Calculated properties

According to HSE06, an N atom (bonded to 1 N at 1.53 Å and 2 Si at 1.81 to 1.86 Å; 0.0 Å from the defect's centre; 3.4 Å into the amorphous Si3N4 from the interface at the N face (000-1) of Al0.25Ga0.75N) at an N dangling bond (backed by two Si) (charge +1; 3.4 Å into the amorphous Si3N4 from the interface at the N face (000-1) of Al0.25Ga0.75N) in a stack of Si3N4/Al0.25Ga0.75N structure with polar interfaces (remark: one small model of the interface; the defect has rebonded away from its first site) has an IAO-derived net atomic charge q(N) in the ground state of -0.70 e.